DFT results

Crystal & Symmetry & Functional & Logarithmic moment ω$_{log}$ of the Eliashberg spectral function at the r2SCAN level [meV] & Clean-limit London penetration depth (r2SCAN) [nm] & Intrinsic coherence length ξ$_{0}$ from r²SCAN [nm] & Relative spread of the superconducting gap Δ$_{k}$ across the Fermi surface in r2SCAN [%] & Electron–phonon coupling constant times mean square phonon energy in r2SCAN [meV²] \\
\hline
Y2ScGe2 & P4/mbm & r²SCAN & 15.3 & 87 & 97 & 118 & 185 \\